Calculated properties

[r²SCAN] CoGeO3 [R32], spin-restricted: a = 4.913 Å, unit-cell parameter c = 13.38 Å, volumetric mass density = 6.394 g/cc, ⟨d_NN⟩ = 1.924 Å
[r²SCAN] In3Ga2AsSb4 [R3m], (0001) biaxial strain, ε = +0.5%: average volume per atom = 32 Å^3/atom
[GGA-PBEsol] CuNi2IO6 [R3] (remark: doubtful: the cells may be in different spin or electronic states, so their differences needn't come from the stated change): single-crystal elastic constant C11 = 222.0 GPa, single-crystal elastic constant C12 = 158.6 GPa, single-crystal elastic constant C13 = 89.76 GPa, single-crystal elastic constant C33 = 147.4 GPa, single-crystal elastic constant C44 = 12.80 GPa, largest atomic spin magnetic moment = 1.323 μ_B
[GGA-PBEsol] Rb2FeO4 [Cmcm], spin-restricted: average volume per atom = 19 Å^3/atom